First-principles data

Q: What does DFT-HSE06 give for Al2Si2O9H4 (Cc)?
A: The calculated band gap is 7.14 eV.

Task: estimate the DFT-r2SCAN result for Hf2Si (dihafnium silicide) (I4/mcm).
Answer: bulk modulus 148 GPa

Task: estimate the DFT-r2SCAN result for AlMnCa2Si2 (P-3m1).
Answer: bulk modulus 53 GPa

Task: estimate the DFT-r2SCAN result for RbCr3O8 (P-3).
Answer: shear modulus 23 GPa and Young's modulus 50 GPa

Q: What does r2SCAN+rVV10 give for WBa2S5 (Pnma)?
A: The density is 4.94 g/cm³, the energy above competing phases is 35 meV/atom and the cohesive energy is 5.09 eV/atom.

Task: estimate the r2SCAN+rVV10 result for MoGaSbSe5 (P-1).
Answer: energy of formation -0.55 eV per atom

Task: estimate the r2SCAN+U result for CaVSiO4F (C2/c).
Answer: density 3.58 g/cm³ and energy above competing phases 35 meV/atom

Q: What does DFT-PBEsol give for CoW2Ti (Fm-3m)?
A: The energy of formation is 0.21 eV per atom.

Q: What does r2SCAN+DMFT at 600 K with a fixed double counting, paramagnetic give for NiFeAs2 (P2_1/m) (double counting: fixed, bands: r2scan, kelvin: 600)?
A: The paramagnet's gap by DMFT is 0.0 eV, the paramagnet's largest lasting local moment along one axis by DMFT is 0.60 μB and the largest instantaneous local moment along one axis by DMFT is 1.82 μB.

Q: What does DFT-r2SCAN give for AgIr2Cr (P4/mmm)?
A: The volume is 14.7 Å³ per atom.

Task: estimate the DFT-r2SCAN result for Ga3CuCo (P3m1).
Answer: net moment 0.00 μB per atom

Task: estimate the DFT-r2SCAN result for NbF3 (niobium trifluoride) (Ibam).
Answer: density 3.58 g/cm³ and cohesive energy 5.22 eV/atom
Experiment gives NbF3 (Pm-3m) a density of 4.02 g/cm³.

Task: estimate the r2SCAN+U result for Ti5V14O24 (P-3m1).
Answer: largest atomic moment 2.16 μB, magnetisation 0.00 T and lead of parallel spins over the best other order -228 meV per magnetic atom

Task: estimate the DFT-r2SCAN result for Zr2B2N (R-3m).
Answer: shear modulus 204 GPa and Young's modulus 481 GPa

Q: What does r2SCAN+rVV10 give for SrB2O3(OH)2 (P2/c)?
A: The calculated band gap is 5.65 eV.

Task: estimate the DFT-HSE06 result for Pa2La2O7 (Fd-3m).
Answer: calculated band gap 1.04 eV

Q: What does r2SCAN+rVV10 give for IrPtBr7 (P-1)?
A: The volume is 26.6 Å³ per atom.

Task: estimate the DFT-r2SCAN result for Sn2MnHf (Pbam) (NSP calculation).
Answer: energy of formation 0.05 eV per atom

Q: What does DFT-r2SCAN give for Co5Y2LuCa2C5 (P4_2/mmc)?
A: The largest atomic moment is 1.48 μB and the lead of parallel spins over the best other order is -64 meV per magnetic atom.

Q: What does DFT-r2SCAN give for PtZr4Si4(20-1) (C2/m)?
A: The surface energy is 1.92 J/m².

Task: estimate the r2SCAN+rVV10 result for the (110) surface of AgHg2InTe4 (Pmn21).
Answer: surface energy 0.24 J/m²

Task: estimate the DFT-r2SCAN result for Ta4Ge (I4/mmm).
Answer: density 14.94 g/cm³, energy above competing phases 172 meV/atom, cohesive energy 7.23 eV/atom and states at Fermi level 0.75 per eV per atom

Task: estimate the r2SCAN+U result for AuMnF3 (P1) (remark: the magnetic order is undecided).
Answer: largest atomic moment 4.19 μB, magnetisation 0.05 T, size of the spin polarisation at Fermi level 1 % and lead of parallel spins over the best other order -1 meV per magnetic atom

Q: What does DFT-r2SCAN give for Y5N4 (C2/m)?
A: The net moment is 0.00 μB per atom.

Task: estimate the r2SCAN+rVV10 result for Ba4P2Te (I-42d).
Answer: net moment 0.00 μB per atom

Q: What does DFT-r2SCAN give for SnNbRh2 (I4/mmm)?
A: The volume is 16.1 Å³ per atom.

Task: estimate the r2SCAN+U result for W4Ru6O27 (C2/m).
Answer: volume 20.9 Å³ per atom

Task: estimate the DFT-r2SCAN result for PtSrAs2O5 (Pnma).
Answer: calculated band gap 3.10 eV

Task: estimate the r2SCAN+rVV10 result for CuBaLiGeSe4 (I-4).
Answer: density 4.98 g/cm³, energy above competing phases 27 meV/atom and cohesive energy 3.92 eV/atom

Task: estimate the DFT-HSE06 result for CoLi2P4O12 (P-1).
Answer: volume 13.5 Å³ per atom

Task: estimate the r2SCAN+rVV10 result for Re3HSe4 (P-1).
Answer: bulk modulus 36 GPa

Task: estimate the r2SCAN+rVV10 result for CoMo3P4 (P6_3/mmc).
Answer: volume 13.7 Å³ per atom